| Formula | Space group | System | Method | Computed VBM–CBM gap [eV] |
|---|---|---|---|---|
| VTaZrLu | Pmm2 | - | SCAN | 0.00 |
| ordered MoS0.5Te1.5 | Imm2 | (010) plane strained biaxially by -1% | hybrid DFT (HSE06) | 1.09 |
| ordered HfSe1.75Te0.25 | Pm | - | DFT (PBE) | 0.00 |
| AlTaO4 | I41md | - | HSE06@PBE | 4.62 |